[DFT (r2SCAN)] orthorhombic HgS4SeZn4 (space group Imm2, orthorhombic): crystal density = 5.204 g/cm3, average nearest-neighbor distance ⟨d_NN⟩ = 2.375 angstrom, a-axis length = 3.907 angstrom, lattice parameter b = 3.907 angstrom, unit-cell parameter c = 27.98 angstrom, mean Hg-site bond distance (CN = 4) = 2.549 angstrom
[DFT (r2SCAN)] orthorhombic Hf2N2S (space group Immm, orthorhombic): crystal density = 8.426 g/cm3, average nearest-neighbor distance ⟨d_NN⟩ = 2.222 angstrom, a-axis length = 3.495 angstrom, lattice parameter b = 4.119 angstrom, unit-cell parameter c = 11.42 angstrom, mean S-site bond distance (CN = 4) = 2.648 angstrom
[DFT (r2SCAN)] monoclinic B4N3P (space group Pm, monoclinic): crystal density = 3.294 g/cm3, average nearest-neighbor distance ⟨d_NN⟩ = 1.627 angstrom, a-axis length = 4.540 angstrom, lattice parameter b = 2.713 angstrom, unit-cell parameter c = 4.757 angstrom, β (conventional cell) = 90.14 °
[DFT-PBEsol] tetragonal PTl (space group I4/m, tetragonal), at 1 gigapascals: crystal density = 7.984 g/cm3, average nearest-neighbor distance ⟨d_NN⟩ = 2.550 angstrom, mean Tl-site bond distance (CN = 9) = 3.263 angstrom
[DFT-PBEsol] monoclinic GeInSb (space group Cm, monoclinic): crystal density = 7.216 g/cm3, average nearest-neighbor distance ⟨d_NN⟩ = 2.986 angstrom, a-axis length = 5.073 angstrom, lattice parameter b = 5.055 angstrom, unit-cell parameter c = 6.054 angstrom, β (conventional cell) = 113.6 °
[DFT (r2SCAN)] NbZrC (space group P3m1): crystal density = 7.021 g/cm3, average nearest-neighbor distance ⟨d_NN⟩ = 2.238 angstrom, a-axis length = 3.214 angstrom, unit-cell parameter c = 5.185 angstrom, mean Zr-site bond distance (CN = 3) = 2.308 angstrom
[DFT (r2SCAN)] LuSc2InN (space group P4/mmm): crystal density = 7.051 g/cm3, average nearest-neighbor distance ⟨d_NN⟩ = 2.439 angstrom, a-axis length = 4.478 angstrom, unit-cell parameter c = 4.624 angstrom, mean Lu-site bond distance (CN = 2) = 2.312 angstrom
[DFT (r2SCAN)] monoclinic As2BiGaIn3Sb (space group Cm, monoclinic): crystal density = 6.008 g/cm3, average nearest-neighbor distance ⟨d_NN⟩ = 2.619 angstrom, a-axis length = 14.71 angstrom, lattice parameter b = 4.426 angstrom, unit-cell parameter c = 7.710 angstrom, β (conventional cell) = 99.95 °
[DFT (r2SCAN)] ZnAg2SnTe4 (space group I-42m): crystal density = 5.868 g/cm3, average nearest-neighbor distance ⟨d_NN⟩ = 2.718 angstrom, a-axis length = 6.273 angstrom, unit-cell parameter c = 13.09 angstrom, mean Zn-site bond distance (CN = 4) = 2.680 angstrom
[hybrid DFT (HSE06)] monoclinic CaN6Sr2Zr3 (space group C2/m, monoclinic): crystal density = 5.646 g/cm3, average nearest-neighbor distance ⟨d_NN⟩ = 2.329 angstrom, a-axis length = 5.790 angstrom, lattice parameter b = 10.03 angstrom, unit-cell parameter c = 6.115 angstrom, β (conventional cell) = 108.4 °
[DFT (r2SCAN)] In2Ga2P3As (space group Cmm2): crystal density = 4.742 g/cm3, average nearest-neighbor distance ⟨d_NN⟩ = 2.440 angstrom, a-axis length = 8.063 angstrom, lattice parameter b = 8.088 angstrom, unit-cell parameter c = 5.766 angstrom, mean As-site bond distance (CN = 4) = 2.523 angstrom
[DFT (r2SCAN)] orthorhombic HgMg7O8 (space group Pmmm, orthorhombic): crystal density = 5.157 g/cm3, average nearest-neighbor distance ⟨d_NN⟩ = 2.078 angstrom, a-axis length = 3.033 angstrom, lattice parameter b = 6.128 angstrom, unit-cell parameter c = 8.640 angstrom, mean Hg-site bond distance (CN = 6) = 2.317 angstrom
[r2SCAN+D3(BJ)] trigonal S10Sn3Zr2 (space group P-3m1, trigonal): crystal density = 4.160 g/cm3, average nearest-neighbor distance ⟨d_NN⟩ = 2.567 angstrom, a-axis length = 3.665 angstrom, unit-cell parameter c = 29.49 angstrom, mean Zr-site bond distance (CN = 6) = 2.562 angstrom
[DFT (r2SCAN)] Cu3GaS4 (space group I-42m): crystal density = 4.495 g/cm3, average nearest-neighbor distance ⟨d_NN⟩ = 2.264 angstrom, a-axis length = 5.217 angstrom, unit-cell parameter c = 10.55 angstrom, mean Ga-site bond distance (CN = 4) = 2.289 angstrom
[hybrid DFT (HSE06)] rhombohedral Mg5STe4 (space group R3m, rhombohedral): crystal density = 3.517 g/cm3, average nearest-neighbor distance ⟨d_NN⟩ = 2.686 angstrom, a-axis length = 4.451 angstrom, unit-cell parameter c = 54.81 angstrom, mean Mg-site bond distance (CN = 4) = 2.734 angstrom
[DFT (r2SCAN)] tetragonal CsMg2NaSb2 (space group P4mm, tetragonal): crystal density = 3.574 g/cm3, average nearest-neighbor distance ⟨d_NN⟩ = 3.130 angstrom, a-axis length = 4.745 angstrom, unit-cell parameter c = 9.243 angstrom, mean Sb-site bond distance (CN = 4) = 2.912 angstrom
[DFT (r2SCAN)] AlSc2Hf (space group P4/mmm): crystal density = 5.743 g/cm3, average nearest-neighbor distance ⟨d_NN⟩ = 3.019 angstrom, a-axis length = 3.230 angstrom, unit-cell parameter c = 8.189 angstrom, mean Al-site bond distance (CN = 12) = 3.056 angstrom
[DFT (r2SCAN)] tetragonal Mg3Sc4Ti (space group P4/mmm, tetragonal): crystal density = 2.745 g/cm3, average nearest-neighbor distance ⟨d_NN⟩ = 3.123 angstrom, a-axis length = 3.227 angstrom, unit-cell parameter c = 17.46 angstrom, mean Ti-site bond distance (CN = 12) = 3.086 angstrom
[DFT (r2SCAN)] anti-NiAs-type BRh: crystal density = 9.349 g/cm3, average nearest-neighbor distance ⟨d_NN⟩ = 2.132 angstrom, a-axis length = 3.359 angstrom, unit-cell parameter c = 4.134 angstrom, mean Rh-site bond distance (CN = 6) = 2.197 angstrom; vs observed: a = 3.309, c = 4.224 Å (hexagonal)
[DFT (r2SCAN)] trigonal Cd6SSe5 (space group P31m, trigonal): crystal density = 5.394 g/cm3, average nearest-neighbor distance ⟨d_NN⟩ = 2.610 angstrom, a-axis length = 7.465 angstrom, unit-cell parameter c = 7.026 angstrom, average distance between S and its 4 nearest neighbours = 2.555 angstrom, average distance between Se and its 4 nearest neighbours = 2.655 angstrom
[DFT (r2SCAN)] Sc2MoZn5 (space group I4mm): crystal density = 6.549 g/cm3, average nearest-neighbor distance ⟨d_NN⟩ = 2.679 angstrom, a-axis length = 5.955 angstrom, unit-cell parameter c = 7.332 angstrom, average distance from the Zn site to its first coordination shell = 2.805 angstrom
[r2SCAN+rVV10] monoclinic As2PSn3 (space group C2/m, monoclinic): crystal density = 5.473 g/cm3, average nearest-neighbor distance ⟨d_NN⟩ = 2.598 angstrom, a-axis length = 16.36 angstrom, lattice parameter b = 4.027 angstrom, unit-cell parameter c = 10.00 angstrom, β (conventional cell) = 98.61 °
[DFT (r2SCAN)] tetragonal BaCoLaO4 (space group I4mm, tetragonal): crystal density = 6.661 g/cm3, average nearest-neighbor distance ⟨d_NN⟩ = 2.138 angstrom, a-axis length = 3.782 angstrom, mean Co-site bond distance (CN = 5) = 1.926 angstrom
[DFT (r2SCAN)] rhombohedral Ag2Cl6PbSn (space group R3, rhombohedral): crystal density = 4.473 g/cm3, average nearest-neighbor distance ⟨d_NN⟩ = 2.674 angstrom, a-axis length = 7.269 angstrom, unit-cell parameter c = 18.36 angstrom, average distance between Ag and its 6 nearest neighbours = 2.783 angstrom
[DFT (r2SCAN)] rhombohedral Mg3SnTe4 (space group R-3m, rhombohedral): crystal density = 5.212 g/cm3, average nearest-neighbor distance ⟨d_NN⟩ = 3.011 angstrom, a-axis length = 4.284 angstrom, unit-cell parameter c = 42.22 angstrom, mean Mg-site bond distance (CN = 6) = 2.995 angstrom
[DFT-PBEsol] cubic GaSiZr6 (space group Pm-3, cubic): crystal density = 6.782 g/cm3, average nearest-neighbor distance ⟨d_NN⟩ = 2.778 angstrom, a-axis length = 5.406 angstrom, mean Zr-site bond distance (CN = 14) = 3.141 angstrom
[DFT (r2SCAN)] ZrRuN (space group P4/nmm): crystal density = 8.897 g/cm3, average nearest-neighbor distance ⟨d_NN⟩ = 2.138 angstrom, a-axis length = 3.143 angstrom, unit-cell parameter c = 7.794 angstrom, average distance from the Ru site to its first coordination shell = 2.090 angstrom
[DFT (r2SCAN)] orthorhombic Al5As3N2 (space group Imm2, orthorhombic): crystal density = 3.823 g/cm3, average nearest-neighbor distance ⟨d_NN⟩ = 2.084 angstrom, a-axis length = 3.625 angstrom, lattice parameter b = 18.25 angstrom, unit-cell parameter c = 5.090 angstrom, average distance from the Al site to its first coordination shell = 1.985 angstrom
[DFT (r2SCAN)] monoclinic Cl6Cs2FrI3 (space group C2/m, monoclinic): crystal density = 4.077 g/cm3, average nearest-neighbor distance ⟨d_NN⟩ = 2.841 angstrom, a-axis length = 17.06 angstrom, lattice parameter b = 6.384 angstrom, unit-cell parameter c = 8.466 angstrom, β (conventional cell) = 107.0 °
[DFT (r2SCAN)] orthorhombic Cd6S5Se (space group Pmm2, orthorhombic): crystal density = 4.876 g/cm3, average nearest-neighbor distance ⟨d_NN⟩ = 2.553 angstrom, a-axis length = 4.187 angstrom, lattice parameter b = 12.57 angstrom, unit-cell parameter c = 5.914 angstrom, mean Cd-site bond distance (CN = 4) = 2.564 angstrom
[r2SCAN+D3(BJ)] P2S (space group P21/m): crystal density = 2.674 g/cm3, average nearest-neighbor distance ⟨d_NN⟩ = 2.182 angstrom, a-axis length = 5.240 angstrom, lattice parameter b = 3.247 angstrom, unit-cell parameter c = 7.218 angstrom, β (conventional cell) = 108.1 °
[DFT (r2SCAN)] trigonal C2NTaTi2 (space group P3m1, trigonal): crystal density = 8.430 g/cm3, average nearest-neighbor distance ⟨d_NN⟩ = 2.152 angstrom, a-axis length = 3.087 angstrom, unit-cell parameter c = 7.512 angstrom, mean Ta-site bond distance (CN = 6) = 2.185 angstrom